Computed values

## rock-salt PbTe (Fm-3m, #225), H at an interstitial site, in the growth regime where the defect forms most readily
r2SCAN+rVV10 with HSE06 band edges results
energy of formation for net charge +1 with the electron chemical potential at the VBM: 1.25 eV
energy of formation for net charge 0 with the electron chemical potential at the VBM: 2.37 eV
energy of formation for net charge -1 with the electron chemical potential at the VBM: 2.72 eV

## 3C-SiC (F-43m, #216), B-for-Si substitution, in the growth regime where the defect forms most readily
r2SCAN with HSE06 band edges results
energy of formation for net charge 0 with the electron chemical potential at the VBM: 2.85 eV
energy of formation for net charge -1 with the electron chemical potential at the VBM: 3.03 eV